Q: What does rev-vdW-DF2 give for the (101) surface of Al3Ti (I4/mmm) (outer planes as cut: Al/Al/Ti/Al at depths of 0.0/0.9/1.8/2.6 Å, axes: 3.8 × 3.8 × 8.6 Å) (remark: not checked against measurements)?
A: The work function φ is 4.13 eV.

Q: What does RPBE//rev-vdW-DF2 give for the surface reaction CCCHCO_ads → CHCO_ads + C2_ads over Mo(110) (remark: not checked against measurements)?
A: The reaction energy with each species adsorbed separately is -0.71 eV.